With DFT-PBEsol, we obtain for NbTi5C6 (C2/m) a Debye temperature from elastic constants of 922.3 K.

Calculations on an In-for-Ga substitution in Sc3GaO (P63/mmc) (1 in every 6 substituted) with hybrid DFT (HSE06) yield a substitution energy E_sub of 0.19 eV.

Calculations on a neutral Ti vacancy in La2Ti2O7 (C2/m) (33-atom cell, from the pure elements) with hybrid DFT (HSE06) yield an E_f of 13.73 eV.

With DFT (r2SCAN), we obtain for the (110) surface of Cs2TcBr6 (Fm-3m) (7.4 Å film) an electronic DOS in a window of about ±0.2 eV centered on the Fermi energy of 1.659 states/eV per atom.

Calculations on SrMgZn3O5 (Cm) with DFT-PBEsol (remark: doubtful) yield a directionally averaged hole effective mass (harmonic mean) of 0.916 mₑ.

Calculations on Be4Sn4P6BiSb (P1) with PET-OMat-S (machine-learned potential) yield a Voigt–Reuss–Hill shear modulus of 40.12 GPa, a Young's modulus (Voigt–Reuss–Hill average) of 98.84 GPa, a highest zone-center phonon frequency of the computed cell of 554.2 cm-1, a mixing enthalpy with respect to C2 Be2Sn2P3Sb and C2 Be2Sn2P3Bi of 0.498 meV per atom, an isotropic Poisson ratio (VRH) of 0.232 and a polycrystalline longitudinal sound velocity of 4.897 km/s.

With DFT-PBEsol, we obtain for a neutral Au-on-Ru antisite in La5Ru2Au (Fmmm) (32-atom cell) an electronic DOS in a window of about ±0.4 eV centered on the Fermi energy of 0.980 states/eV per atom.

With r2SCAN+rVV10, we obtain for Pt6Cu8SnPb (P-1) a calculated band gap of 0.00 eV.

Calculations on a (100)-oriented tetragonal KBH4 surface (11.6 Å thick film) with MACE-MPA-0 (machine-learned potential) yield a surface energy σ of 0.33 J/m2.

Calculations on KHS (Cmcm) with DFT-PBEsol yield a calculated smallest valence-to-conduction band gap at the same k-point of 3.061 eV.

Calculations on a neutral Co-on-Mg antisite in MgTi2Ir2Co2Al (P-4m2) (32-atom cell) with PBEsol+DMFT yield a maximum long-time d-shell magnetic moment in the paramagnetic phase of 1.646 Bohr magnetons and a largest instantaneous d-shell magnetic moment of 1.871 Bohr magnetons.

Calculations on the neutral La self-interstitial in CaLa2CSn (P4/mmm) (30-atom supercell) with DFT-PBEsol yield an electronic DOS in a window of about ±0.4 eV centered on the Fermi energy of 0.495 states/eV per atom.